Within r²SCAN + T-matrix and Boltzmann transport, interstitial Cu in α-gallium(III) oxide (R-3c) (charge +1, no free-carrier scattering, averaged over directions) (remark: this method missed its lab check on dopants that give free carriers; the defect's scattering is probably a little low; rough, as an atom is too loosely held to be harmonic) is found to have a threshold defect concentration (lowering the lattice thermal conductivity at 300 K by 10%) of 4.6e+19 cm⁻³ and a threshold defect concentration (lowering the lattice thermal conductivity at 300 K by 50%) of 8.2e+20 cm⁻³.